CuIn4GaS8 (F-43m, no. 216) (under biaxial strain of -1% in the (111) plane) was studied in rev-vdW-DF2, where its D(E) averaged from about 0.4 eV below to about 0.4 eV above EF equals 0.077 states/eV per atom.
SrZrRu6Si4 (P6/mmm) (at 4 GPa) was studied in LDA, where its D(E) averaged from about 0.4 eV below to about 0.4 eV above EF equals 0.818 states/eV per atom.
V3Se4 (C2/m, no. 12) (NM calculation) was studied in vdW-DF-cx, where its D(E) averaged from about 0.4 eV below to about 0.4 eV above EF equals 0.836 states/eV per atom.
Within r²SCAN, Al4HfZrC5 (R3m, no. 160) (under biaxial strain of +3% in the (0001) plane) is found to have a D(E) averaged from about 0.4 eV below to about 0.4 eV above EF of 0.142 states/eV per atom, an energy relative to the unstrained structure of 30.51 meV per atom and an avg. in-plane stress (+ = tension) of 13.07 GPa.
GeS (P63/mmc, no. 194) was studied in RPBE, where its D(E) averaged from about 0.4 eV below to about 0.4 eV above EF equals 0.107 states/eV per atom.
TiMo3CN3 (P3m1, no. 156) (under biaxial strain of -2.25% in the (11-20) plane) was studied in GGA-PBE, where its D(E) averaged from about 0.4 eV below to about 0.4 eV above EF equals 0.441 states/eV per atom, its energy relative to the unstrained structure equals 23.16 meV per atom and its avg. in-plane stress (+ = tension) equals -16.38 GPa.
Within r²SCAN, W3MoTe8 (Pm, no. 6) is found to have a D(E) averaged from about 0.4 eV below to about 0.4 eV above EF of 0.270 states/eV per atom.
A 2D form of CuO was studied in WC, where its D(E) averaged from about 0.4 eV below to about 0.4 eV above EF equals 0.456 states/eV per atom.
Within RPBE, LuSbAs (C2, no. 5) (+3% [010] uniaxial strain) is found to have a D(E) averaged from about 0.4 eV below to about 0.4 eV above EF of 0.298 states/eV per atom.
PdPt3Ni4Si8 (Pm) (at 20 GPa) was studied in RPBE, where its D(E) averaged from about 0.4 eV below to about 0.4 eV above EF equals 0.254 states/eV per atom.
FeCoNi2 (Pmm2, no. 25) was studied in WC, where its D(E) averaged from about 0.4 eV below to about 0.4 eV above EF equals 0.800 states/eV per atom, its spin polarisation near the Fermi level equals -48.82 % and its highest spin magnetic moment among all atomic sites equals 2.830 Bohr magnetons.
Ti2SeTe3 (P21/m) (on the lattice of Mo2SeTe3) was studied in rev-vdW-DF2, where its D(E) averaged from about 0.4 eV below to about 0.4 eV above EF equals 0.547 states/eV per atom.
NbW3S7Se (Pm) (-1.5% uniaxial strain along [010]) was studied in PBE+D3(BJ) (remark: doubtful), where its D(E) averaged from about 0.4 eV below to about 0.4 eV above EF equals 0.237 states/eV per atom.
Cu3PS4 (Pc, no. 7) was studied in r²SCAN, where its D(E) averaged from about 0.4 eV below to about 0.4 eV above EF equals 0.456 states/eV per atom and its ΔE relative to the Pmn21 configuration equals 147.9 meV per atom.
CoPdSi4 (R-3m, no. 166) (-3% [0001] uniaxial strain) was studied in GGA-PBEsol (remark: doubtful: the average over energy may be far from the value at the Fermi level itself, and can even change the other way), where its D(E) averaged from about 0.4 eV below to about 0.4 eV above EF equals 0.219 states/eV per atom.
WSnSi (Cm, no. 8) was studied in LDA, where its D(E) averaged from about 0.4 eV below to about 0.4 eV above EF equals 0.248 states/eV per atom.
Within r²SCAN, AuCuSn2 (P3m1) (-2.4% biaxial strain in the (0001) plane) is found to have a D(E) averaged from about 0.4 eV below to about 0.4 eV above EF of 0.315 states/eV per atom and an avg. in-plane stress (+ = tension) of -4.272 GPa.
Mn2BiCl (P4mm, no. 99) was studied in TPSS (remark: doubtful), where its D(E) averaged from about 0.4 eV below to about 0.4 eV above EF equals 0.584 states/eV per atom.
Within r²SCAN, Ti3MoAl8 (Imm2, no. 44) (-3% [100] uniaxial strain) is found to have a D(E) averaged from about 0.4 eV below to about 0.4 eV above EF of 0.497 states/eV per atom.
AlCu (Fd-3m, no. 227) was studied in r²SCAN (remark: doubtful), where its D(E) averaged from about 0.4 eV below to about 0.4 eV above EF equals 0.319 states/eV per atom.
HfTaNb2N4 (P3m1, no. 156) (P3m1 configuration, 10% heteroatomic pairs) was studied in r²SCAN (remark: doubtful: the average over energy may be far from the value at the Fermi level itself, and can even change the other way), where its D(E) averaged from about 0.4 eV below to about 0.4 eV above EF equals 0.228 states/eV per atom.
HfTaC2 (C2/m) (P4/mmm order) was studied in LDA, where its D(E) averaged from about 0.4 eV below to about 0.4 eV above EF equals 0.272 states/eV per atom.
HfZrNb2O8 (Amm2, no. 38) (under biaxial strain of +2% in the (001) plane) was studied in r²SCAN (remark: doubtful: the average over energy may be far from the value at the Fermi level itself, and can even change the other way), where its D(E) averaged from about 0.4 eV below to about 0.4 eV above EF equals 0.541 states/eV per atom.
Within GGA-PBEsol, TaNb7C4N4 (C2) (+0.8% biaxial strain in the (001) plane) is found to have a D(E) averaged from about 0.4 eV below to about 0.4 eV above EF of 0.526 states/eV per atom, an energy relative to the unstrained structure of 2.313 meV per atom and an avg. in-plane stress (+ = tension) of 4.339 GPa.